| Formula | System | Method | Remark | Result |
|---|---|---|---|---|
| Si$_{32}$P$_{4}$O$_{74}$ model of phosphosilicate glass with one phosphorus atom per eight silicon atoms | one NH3 molecule | r2SCAN+rVV10 | not checked against measurements; the glass is a bond-switching model | solution energy at the most stable site (relative to the free gas, negative if bound, median of 5 cells) -0.78 eV; solution energy E$_{sol}$ including ZPE at the lowest-energy site (vs. the free gas, negative = bound, median of 5 cells) -0.60 eV |
| porous OSG low-k dielectric (SiCOH) with Si:CH3 = 3:2 (represented by Si$_{27}$C$_{18}$O$_{45}$H$_{54}$) | one Cl2 molecule | r2SCAN+rVV10 | not checked against measurements; the glass is a bond-switching model; for the intact gas, which may also react with the glass | solution energy at the most stable site (relative to the free gas, negative if bound, median of 5 cells) -0.46 eV; solution energy E$_{sol}$ including ZPE at the lowest-energy site (vs. the free gas, negative = bound, median of 5 cells) -0.44 eV |
| SiO$_{2}$ glass | one Xe atom | rev-vdW-DF2 on r2SCAN+rVV10 geometries | not checked against measurements; a learned potential made the glass | solution energy at the most stable site (relative to the free gas, negative if bound, median of 5 cells) -0.22 eV |